DFT results

ZnB4Sb3 (P1) was studied in r²SCAN+rVV10, where its energy of formation equals 0.05 eV/atom.

denningite-type MnTe2O5 was studied in r²SCAN+U, where its energy of formation equals -1.44 eV/atom.

Within r²SCAN+rVV10, Pt3Se2 (P-62m) is found to have an energy of formation of -0.06 eV/atom.

Within r²SCAN+U+rVV10, Nb2VO7 (C2) is found to have an energy of formation of -2.79 eV/atom.

Within r²SCAN, Ba4IrO6(O2) (C2/m) is found to have an energy of formation of -2.22 eV/atom.

Within r²SCAN, Zr2IrPtGeSb (Pmm2) is found to have an energy of formation of -1.09 eV/atom.

MnRhO4 (I41md) was studied in r²SCAN, where its energy of formation equals -1.46 eV/atom.

Co15Ni2Pd (P-62m) was studied in r²SCAN, where its energy of formation equals 0.03 eV/atom.

Within r²SCAN, TiIr2O6 (Pnnm) is found to have an energy of formation of -1.70 eV/atom.

Within r²SCAN, HfTiSiO6 (P21212) is found to have an energy of formation of -3.32 eV/atom.

Ga2TiS5 (P21/m) was studied in r²SCAN+rVV10, where its energy of formation equals -1.06 eV/atom.

Within r²SCAN, niobium dioxide fluoride (R3m) is found to have an energy of formation of -2.81 eV/atom.

ZrSnSiO6 (P2/c) was studied in r²SCAN, where its energy of formation equals -2.86 eV/atom.

Cu3B7O13Br (F-43c) was studied in r²SCAN, where its energy of formation equals -2.08 eV/atom.

Within r²SCAN+rVV10, ScVWO7 (Cm) is found to have an energy of formation of -2.78 eV/atom.

BaCr2SnS5 (P-1) was studied in r²SCAN, where its energy of formation equals -1.24 eV/atom.

Within r²SCAN+rVV10, Fe2SeS2 (P1) is found to have an energy of formation of -0.39 eV/atom.

Experiment gives WS2 (P63/mmc) a formation enthalpy of -259.4 kJ/mol (C7, 298.15 K). 2H-WS2 (P63/mmc) was studied in r²SCAN+D4, where its energy of formation equals -0.92 eV/atom.

YCrNbO7 (P-1) was studied in r²SCAN+rVV10, where its energy of formation equals -2.76 eV/atom.

Within r²SCAN, Th2TcFe (Amm2) is found to have an energy of formation of 0.04 eV/atom.

Within r²SCAN+rVV10, CuPdTe3 (C2/m) is found to have an energy of formation of -0.12 eV/atom.

ZnFeInO4 (P-6m2) was studied in r²SCAN+U, where its energy of formation equals -1.78 eV/atom.

Within r²SCAN, LiAgF6 (R-3) (no spin) is found to have an energy of formation of -1.45 eV/atom.

MgRu2O5 (P21/c) was studied in r²SCAN, where its energy of formation equals -1.56 eV/atom.

CuPd2F6 (Pbca) was studied in r²SCAN, where its energy of formation equals -1.53 eV/atom.

Rb2PdCr2Te4 (Fmmm) was studied in r²SCAN+rVV10, where its energy of formation equals -0.67 eV/atom.

Within r²SCAN, Ge2ON2 (Pnnm) is found to have an energy of formation of -0.60 eV/atom.

Within r²SCAN+rVV10, Ba3Bi2 (R-3c) is found to have an energy of formation of -1.07 eV/atom.

Within r²SCAN, Fe2B7 (Pbam) is found to have an energy of formation of -0.10 eV/atom.

HfWO5 (Cc) was studied in r²SCAN+rVV10, where its energy of formation equals -2.90 eV/atom.

LaBiPdS5 (P21) was studied in r²SCAN+rVV10, where its energy of formation equals -1.03 eV/atom.

Within r²SCAN+rVV10, Rb5K4Pt2C4I5 (C2/m) is found to have an energy of formation of -0.89 eV/atom.